monoclinic Mg2CdZn4O7 [Cm], neutral magnesium vacancy (site 1 of 2), calculated in a cell of 28 atoms | HSE06 (remark: doubtful: the cell, or its vacuum, may be too small for this result) | computed largest gap near EF 0.837 eV
trigonal NbSnS2Se2 [P-3m1] | r2SCAN | density of states N(E) averaged over approximately EF ± 0.4 eV 0.303 states/eV per atom
orthorhombic Pt6NiZn2 [Fmmm], (001) surface, 11.7-Å-thick slab | r2SCAN | workfunction 5.3 eV
MnNi5P [P4/mmm], neutral P vacancy, 28-atom cell, from the pure elements | MACE-MPA-0 (machine-learned potential) | formation enthalpy 3.6 eV
monoclinic ordered Ga0.6Al0.4Sb [C2], (100) surface, 4.8-Å-thick slab | rev-vdW-DF2 (remark: doubtful: it includes the strain energy of another functional's geometry) | surface energy γ 0.8 J/m^2
delafossite copper(I) aluminate [R-3m], rhenium substituting for copper, 1-in-16 replacement | r2SCAN+rVV10 | net μ_spin per cell 4 μ_B | highest spin magnetic moment among all atomic sites 1.975 μ_B
Sc2NiPtCu2Sn2 [P-4m2] | PBEsol | refractive index n (λ = 193 nm) 1.427 | k (193 nm) 2.452
Ba3Sb2O [Pbam], Pb substituting for Sb (site 2 of 2), 1 in 16 | HSE06 | computed largest gap near EF 0.362 eV | computed HOMO-LUMO energy gap ΔEHL 0.000 eV
cubic Pt7Ni [Fm-3m], cobalt substituting for nickel, 1-in-4 replacement | PBEsol+DMFT | max. long-lived d moment (PM state) 1.898 μ_B | largest instantaneous d-shell magnetic moment 2.002 μ_B
trigonal Ba2Ag6In [P-3m1], (10-11) surface, 8.2-Å-thick slab | PBEsol | density of states N(E) averaged over approximately EF ± 0.2 eV 0.590 states/eV per atom
Zr3GeO [Cmcm], (100) surface, 3.5 Å film | HSE06 | workfunction 3.3 eV
tetragonal La2NiN2 [I4/mmm], neutral nickel-on-nitrogen antisite, calculated in a cell of 25 atoms | r2SCAN | maximum atomic displacement in the host lattice 0.183 Å
Sc4Pt2CuZn, thin (11-20)-oriented layer, around 9 Å thick, {110} surface in the parent cubic setting | HSE12s | density of states N(E) averaged over approximately EF ± 0.2 eV 0.634 states/eV per atom
Zr4NbC5 [R-3m] | PET-OMAD-S (machine-learned potential) | isotropic shear modulus μ (Hill approximation) 154.2 GPa | E_Hill 378.2 GPa | c11 424.8 GPa | c12 119.5 GPa | c13 144.6 GPa | c33 405.5 GPa
rhombohedral Ca2PtNi3 [R-3m], strontium substituting for calcium, 1-in-8 replacement | r2SCAN+SOC (remark: doubtful: it includes the strain energy of another functional's geometry) | ΔE_sub 0.7 eV
Hg2ZnCd7S4Se6 [Cm] | HSE06 | computed E_gap 1.2 eV
trigonal CsScCdBr6 [P312], (11-20) surface, 3.5-Å-thick slab | PBEsol | electron affinity χ 3.2 eV
orthorhombic Ca2Au4Ga3Sn [C222], zinc substituting for gold (site 3 of 3), 1-in-12 replacement | HSE12 | density of states N(E) averaged over approximately EF ± 0.4 eV 0.312 states/eV per atom
Zr5Fe4Co [P4/mmm], (110) surface, 6.6 Å film | HSE06 | computed E_gap 0.0 eV
orthorhombic W4Mo4Cr [Fmmm], (100) surface, 8.8-Å-thick slab | HSE06 (remark: doubtful) | density of states N(E) averaged over approximately EF ± 0.2 eV 0.641 states/eV per atom
monoclinic Ba2HfZr2O8 [C2/m] | MACE-MPA-0 (machine-learned potential) | isotropic shear modulus μ (Hill approximation) 36.83 GPa | E_Hill 98.03 GPa | frequency of the highest optical mode at Γ in the computed cell 619.9 cm⁻¹ | energy relative to the composition-weighted average of Ba2Hf3O8 and Ba2Zr3O8 in their C2/m forms -2.841 meV per atom | Poisson's ratio (Hill) 0.331 | longitudinal sound speed in the polycrystalline material 5.045 km/s
cubic AuAg7 [Fm-3m], platinum substituting for silver (next to 12 Ag), 1-in-28 replacement | PBEsol | ΔE_sub 0.0 eV
trigonal Ni2CuIn2 [P3m1], (11-20) surface, 4.2-Å-thick slab | SevenNet-0 (machine-learned potential) | surface energy γ 0.8 J/m^2
tetragonal Be2SnGeP4 [I-4], (100) surface, 5.3-Å-thick slab | r2SCAN | mean nearest-neighbor separation 2.184 Å | vertical distance between the film's topmost and bottommost nuclei 4.678 Å | shortest nearest-neighbor distance 2.053 Å